First-principles data

r2SCAN predicts that HfTiFe (Imma) has a magnetization M of 0.08 μ_B/atom.

r²SCAN+rVV10 gives C<sub>10</sub>H<sub>8</sub>Cl<sub>2</sub>CoN<sub>2</sub> (P-1) a magnetization M of 0.13 μ_B/atom.

r2SCAN predicts that Cu<sub>2</sub>O(AsO<sub>4</sub>) (Pnnm) has a magnetization M of 0.00 μ_B/atom.

r²SCAN+rVV10 gives La2CoSe (Cmcm) a magnetization M of 0.00 μ_B/atom.

r²SCAN+rVV10 gives RbHg2F8 (C2/m) a magnetization M of 0.09 μ_B/atom.

r2SCAN predicts that Co<sub>21</sub>B<sub>6</sub>Sb<sub>2</sub> (Fm-3m) has a magnetization M of 0.86 μ_B/atom.

r2SCAN gives Sr<sub>2</sub>MnPd<sub>3</sub>Sn<sub>4</sub> (P-4m2) a magnetization M of 0.00 μ_B/atom.

r²SCAN+rVV10 gives K<sub>3</sub>U<sub>2</sub>ZrS<sub>6</sub> (C2/m) a magnetization M of 0.00 μ_B/atom.

r2SCAN gives La<sub>4</sub>PdZn (P4/mcc) a magnetization M of 0.00 μ_B/atom.

r2SCAN gives TiAu<sub>4</sub> (Immm) a magnetization M of 0.16 μ_B/atom.

r2SCAN gives NbIrP (Pnma) a magnetization M of 0.00 μ_B/atom.

r2SCAN predicts that ScHfCoNi (F-43m) has a magnetization M of 0.00 μ_B/atom.